First-principles data

compound, system, theory, remark, result
gas-phase reaction ZnH2 + HF → ZnHF + H2, -, ωB97M-V//PBE0-D3(BJ), not checked against measurements, reaction enthalpy at 298 K -71.6 kJ/mol; Gibbs energy of reaction at 298 K and 1 bar -68 kJ/mol; Gibbs energy of reaction at 500 K and 1 bar -66 kJ/mol; Gibbs energy of reaction at 700 K and 1 bar -65 kJ/mol
amorphous SiO2 between TaN(001) electrodes with 4.0 more O per nm², N atom (bonded to 5 Ta at 2.14 to 2.30 Å; in the electrode's outer plane) in a stack, r²SCAN ΔSCF, atoms' shifts narrowly missed their lab check; one small model of the interface, "core-level N 1s binding energy (from the Fermi level, calibrated to one measured line) 397.41 eV; core-level N 1s binding-energy shift (relative to the mean line inside the electrode) -0.63 eV"